DFT results

r2SCAN+rVV10 run on amorphous HfO2 substrate (OH coverage 6.7 nm⁻²) on which Mo(CO)6 has reacted to give surface-bound Mo(CO)5 and free CO, H2 adsorbed, 1.19 nm² surface unit cell (remark: one patch of a glass that a learned potential made) finished: harmonic entropy of adsorption (250 °C, 1 bar) = -83 J/(mol K)